Calculated properties

formula	system	functional	remark	result
Gd-doped polar orthorhombic HfO₂ (Pca2₁) with Gd on 6.25% of cation sites and charge-compensating vacancies on 1.56% of O sites	(001) film at +2% biaxial strain, one quasi-random Hf30Gd2O63 cell, uniform polarization reversal through the tetragonal structure	r²SCAN	not checked against measurements; the tetragonal structure is distorted	energy difference between the reversed and initial states at fixed dopant positions 20.8 meV per formula unit; Ps = ΔP/2 along the c axis 39.2 μC/cm2
polar orthorhombic (Pca21) HfO2 with Sr on 6.25% of the cation sites and compensating vacancies on 3.12% of the O sites	(001) film at -2% biaxial strain, one quasi-random Hf30Sr2O62 cell, uniform polarization reversal with oxygen crossing the cation planes, through Pbcm	GGA-PBEsol	not checked against measurements	energy difference between the reversed and initial states at fixed dopant positions -0.1 meV per formula unit; Ps = ΔP/2 along the c axis 62.2 μC/cm2
Lu-doped polar orthorhombic HfO₂ (Pca2₁) with Lu on 6.25% of cation sites and charge-compensating vacancies on 1.56% of O sites	(111) film at +2% biaxial strain, one quasi-random Hf30Lu2O63 cell, uniform polarization reversal with the polar and spacer layers swapping roles	r2SCAN+rVV10	not checked against measurements	energy difference between the reversed and initial states at fixed dopant positions 6.8 meV per formula unit; Ps = ΔP/2 along the c axis 43.5 μC/cm2; spontaneous polarization Ps perpendicular to the film plane 24.7 μC/cm2
polar o-phase ZrO₂ (Pca2_1) doped with Sc on 6.25% of cation sites, with 1.56% of the O sites vacant for charge compensation and a further 3.12% vacant uncompensated	stress-free, one quasi-random Zr30Sc2O61 cell, uniform polarization reversal with the polar and spacer layers swapping roles	LDA	not checked against measurements	energy difference between the reversed and initial states at fixed dopant positions 15.8 meV per formula unit; Ps = ΔP/2 along the c axis 55.4 μC/cm2